InAl7N8 in Cm, #8, substitutional Si impurity at the In site (Si_{In}), chemically ordered alloy / DFT (r2SCAN) / nearest-neighbour Si–N distance, charge state +1: 1.77 angstrom / Si displacement from the ideal lattice site, charge state +1: 0.02 angstrom
wurtzite GaN in P63mc, Si on N's site / DD-RSH-CAM / nearest-neighbour Si–N distance, charge state +5: 1.87 angstrom / Si displacement from the ideal lattice site, charge state +5: 1.18 angstrom / nearest-neighbour Si–N distance, charge state +3: 1.79 angstrom / Si displacement from the ideal lattice site, charge state +3: 1.37 angstrom / nearest-neighbour Si–Ga distance, charge state +1: 2.25 angstrom / Si displacement from the ideal lattice site, charge state +1: 0.13 angstrom
ScAl7N8 in Cm, #8, Si in an interstitial position (Si_{i}), chemically ordered alloy / hybrid DFT (HSE06) (remark: this charge state isn't settled) / nearest-neighbour Si–N distance, charge state +2: 1.72 angstrom / nearest-neighbour Si–N distance, charge state -1: 1.73 angstrom / nearest-neighbour Si–N distance, charge state -2: 1.81 angstrom
Ta3N5 in Cmcm, Si on Ta's site, on the 8f site with 6 N neighbours at a mean 2.09 Å / DD-RSH-CAM / nearest-neighbour Si–N distance, charge state +3: 1.76 angstrom / Si displacement from the ideal lattice site, charge state +3: 0.63 angstrom / nearest-neighbour Si–N distance, charge state -1: 1.74 angstrom / Si displacement from the ideal lattice site, charge state -1: 0.22 angstrom